First-principles data

[DFT (PBEsol)] tungsten aluminum boride MAB phase (remark: not checked against measurements): product ρλ of resistivity and mean free path (constant mean free path, along a) = 13.6 ×10⁻¹⁶ Ω m², product ρλ of resistivity and mean free path (constant mean free path, along b) = 50.1 ×10⁻¹⁶ Ω m², product ρλ of resistivity and mean free path (constant mean free path, along c) = 22.9 ×10⁻¹⁶ Ω m², product ρλ of resistivity and mean free path (constant mean free path, averaged over directions) = 21.9 ×10⁻¹⁶ Ω m²
[LAK] Cs2AgAuCl6 (space group Fm-3m), r2SCAN structure (remark: without dispersion, so weakly bound layers or chains may lie too far apart): product ρλ of resistivity and mean free path (constant mean free path) = 38.2 ×10⁻¹⁶ Ω m²
[hybrid DFT (HSE06)] CaNiIn4 (space group Cmcm, no. 63), structure optimized with r2SCAN, axes chosen so that b > c > a: product ρλ of resistivity and mean free path (constant mean free path, along a) = 12.1 ×10⁻¹⁶ Ω m², product ρλ of resistivity and mean free path (constant mean free path, along b) = 21.6 ×10⁻¹⁶ Ω m², product ρλ of resistivity and mean free path (constant mean free path, along c) = 16.7 ×10⁻¹⁶ Ω m², product ρλ of resistivity and mean free path (constant mean free path, from the conductivity's mean over directions) = 15.9 ×10⁻¹⁶ Ω m²
[LAK] BaCuP (space group P6_3/mmc, no. 194), crystal structure from r2SCAN: product ρλ of resistivity and mean free path (constant mean free path, along a) = 123 ×10⁻¹⁶ Ω m², product ρλ of resistivity and mean free path (constant mean free path, along c) = 236 ×10⁻¹⁶ Ω m², product ρλ of resistivity and mean free path (constant mean free path, from the conductivity's mean over directions) = 147 ×10⁻¹⁶ Ω m²
[r²SCAN + SOC] molybdenum borocarbide (space group Cmcm, no. 63), r2SCAN-relaxed structure, c < a < b (remark: the lattice has imaginary phonons at 295 K in one or more functionals): product ρλ of resistivity and mean free path (constant mean free path, along a) = 8.76 ×10⁻¹⁶ Ω m², product ρλ of resistivity and mean free path (constant mean free path, along b) = 24.4 ×10⁻¹⁶ Ω m², product ρλ of resistivity and mean free path (constant mean free path, along c) = 9.06 ×10⁻¹⁶ Ω m², product ρλ of resistivity and mean free path (constant mean free path, from the conductivity's mean over directions) = 11.3 ×10⁻¹⁶ Ω m²
[r²SCAN + SOC] Pd3Ga7 (space group Im-3m, no. 229), crystal structure from r2SCAN: product ρλ of resistivity and mean free path (constant mean free path) = 17.6 ×10⁻¹⁶ Ω m²
[DFT (r2SCAN)] LaIr2Si2 (space group P4/nmm), r2SCAN structure: product ρλ of resistivity and mean free path (constant mean free path, along a) = 11.5 ×10⁻¹⁶ Ω m², product ρλ of resistivity and mean free path (constant mean free path, along c) = 36.4 ×10⁻¹⁶ Ω m², product ρλ of resistivity and mean free path (constant mean free path, from the conductivity's mean over directions) = 14.9 ×10⁻¹⁶ Ω m²
[DFT (r2SCAN)] L12 ScIr3 (remark: not checked against measurements): product ρλ of resistivity and mean free path (constant mean free path) = 6.28 ×10⁻¹⁶ Ω m²
[DFT (PBEsol)] NiCuSb2 (space group P-3m1), r2SCAN structure: product ρλ of resistivity and mean free path (constant mean free path, along a) = 9.97 ×10⁻¹⁶ Ω m², product ρλ of resistivity and mean free path (constant mean free path, along c) = 15.4 ×10⁻¹⁶ Ω m², product ρλ of resistivity and mean free path (constant mean free path, from the conductivity's mean over directions) = 11.3 ×10⁻¹⁶ Ω m²
[LAK] C15 CaPt2, crystal structure from r2SCAN: product ρλ of resistivity and mean free path (constant mean free path) = 11.1 ×10⁻¹⁶ Ω m²
[DFT (r2SCAN)] TaRuP (space group Pnma, no. 62), relaxed using the r2SCAN functional, b the shortest axis and c the longest: product ρλ of resistivity and mean free path (constant mean free path, along a) = 36.2 ×10⁻¹⁶ Ω m², product ρλ of resistivity and mean free path (constant mean free path, along b) = 32.2 ×10⁻¹⁶ Ω m², product ρλ of resistivity and mean free path (constant mean free path, along c) = 64.4 ×10⁻¹⁶ Ω m², product ρλ of resistivity and mean free path (constant mean free path, from the conductivity's mean over directions) = 40.4 ×10⁻¹⁶ Ω m²
[DFT (r2SCAN)] β-PdZn (space group P4/mmm, no. 123), crystal structure from r2SCAN: product ρλ of resistivity and mean free path (constant mean free path, along a) = 14.6 ×10⁻¹⁶ Ω m², product ρλ of resistivity and mean free path (constant mean free path, along c) = 7.26 ×10⁻¹⁶ Ω m², product ρλ of resistivity and mean free path (constant mean free path, from the conductivity's mean over directions) = 10.9 ×10⁻¹⁶ Ω m²
[DFT (r2SCAN)] La3Ir2 (space group R-3, no. 148), crystal structure from r2SCAN (remark: the structure isn't fully relaxed): product ρλ of resistivity and mean free path (constant mean free path, along a) = 27.5 ×10⁻¹⁶ Ω m², product ρλ of resistivity and mean free path (constant mean free path, along c) = 33.6 ×10⁻¹⁶ Ω m², product ρλ of resistivity and mean free path (constant mean free path, from the conductivity's mean over directions) = 29.3 ×10⁻¹⁶ Ω m²
[r²SCAN + SOC] D024 ZrPd3 (space group P6_3/mmc, no. 194), crystal structure from r2SCAN: product ρλ of resistivity and mean free path (constant mean free path, along a) = 41.8 ×10⁻¹⁶ Ω m², product ρλ of resistivity and mean free path (constant mean free path, along c) = 24.9 ×10⁻¹⁶ Ω m², product ρλ of resistivity and mean free path (constant mean free path, from the conductivity's mean over directions) = 34.1 ×10⁻¹⁶ Ω m²
[hybrid DFT (HSE06)] rock salt tin monophosphide (remark: not checked against measurements): product ρλ of resistivity and mean free path (constant mean free path) = 9.20 ×10⁻¹⁶ Ω m²
[r²SCAN + SOC] Cu2HfIn (space group Fm-3m), r2SCAN structure: product ρλ of resistivity and mean free path (constant mean free path) = 12.6 ×10⁻¹⁶ Ω m²
[DFT (PBEsol)] C15 Al2Y (remark: not checked against measurements): product ρλ of resistivity and mean free path (constant mean free path) = 16.9 ×10⁻¹⁶ Ω m²
[DFT (r2SCAN)] LaIr4B4 (space group P4_2/n, no. 86), crystal structure from r2SCAN: product ρλ of resistivity and mean free path (constant mean free path, along a) = 54.2 ×10⁻¹⁶ Ω m², product ρλ of resistivity and mean free path (constant mean free path, along c) = 15.7 ×10⁻¹⁶ Ω m², product ρλ of resistivity and mean free path (constant mean free path, from the conductivity's mean over directions) = 29.8 ×10⁻¹⁶ Ω m²
[r²SCAN + SOC] LuNiSn (space group Pnma, no. 62), relaxed using the r2SCAN functional, b the shortest axis and c the longest: product ρλ of resistivity and mean free path (constant mean free path, along a) = 19.9 ×10⁻¹⁶ Ω m², product ρλ of resistivity and mean free path (constant mean free path, along b) = 12.1 ×10⁻¹⁶ Ω m², product ρλ of resistivity and mean free path (constant mean free path, along c) = 24.5 ×10⁻¹⁶ Ω m², product ρλ of resistivity and mean free path (constant mean free path, from the conductivity's mean over directions) = 17.3 ×10⁻¹⁶ Ω m²
[r²SCAN + SOC] Nb2CP MAX phase, crystal structure from r2SCAN: product ρλ of resistivity and mean free path (constant mean free path, along a) = 13.0 ×10⁻¹⁶ Ω m², product ρλ of resistivity and mean free path (constant mean free path, along c) = 11.7 ×10⁻¹⁶ Ω m², product ρλ of resistivity and mean free path (constant mean free path, from the conductivity's mean over directions) = 12.5 ×10⁻¹⁶ Ω m²
[DFT (r2SCAN)] KPb2 (space group P63/mmc), r2SCAN structure: product ρλ of resistivity and mean free path (constant mean free path, along a) = 21.7 ×10⁻¹⁶ Ω m², product ρλ of resistivity and mean free path (constant mean free path, along c) = 22.7 ×10⁻¹⁶ Ω m², product ρλ of resistivity and mean free path (constant mean free path, from the conductivity's mean over directions) = 22.0 ×10⁻¹⁶ Ω m²
[hybrid DFT (HSE06)] Ni12P5 (space group I4/m, no. 87), crystal structure from r2SCAN: product ρλ of resistivity and mean free path (constant mean free path, along a) = 20.2 ×10⁻¹⁶ Ω m², product ρλ of resistivity and mean free path (constant mean free path, along c) = 12.3 ×10⁻¹⁶ Ω m², product ρλ of resistivity and mean free path (constant mean free path, from the conductivity's mean over directions) = 16.6 ×10⁻¹⁶ Ω m²
[DFT (r2SCAN)] ZrRhGa (space group P-62m, no. 189), crystal structure from r2SCAN: product ρλ of resistivity and mean free path (constant mean free path, along a) = 26.9 ×10⁻¹⁶ Ω m², product ρλ of resistivity and mean free path (constant mean free path, along c) = 10.8 ×10⁻¹⁶ Ω m², product ρλ of resistivity and mean free path (constant mean free path, from the conductivity's mean over directions) = 18.0 ×10⁻¹⁶ Ω m²
[r²SCAN + SOC] La2IrIn8 (space group P4/mmm, no. 123), crystal structure from r2SCAN: product ρλ of resistivity and mean free path (constant mean free path, along a) = 15.0 ×10⁻¹⁶ Ω m², product ρλ of resistivity and mean free path (constant mean free path, along c) = 38.6 ×10⁻¹⁶ Ω m², product ρλ of resistivity and mean free path (constant mean free path, from the conductivity's mean over directions) = 18.9 ×10⁻¹⁶ Ω m²